DFT results

With r2SCAN+U, we obtain for Lu3CuO6 (P-1) a shear modulus of 76 GPa and a Young's modulus of 197 GPa.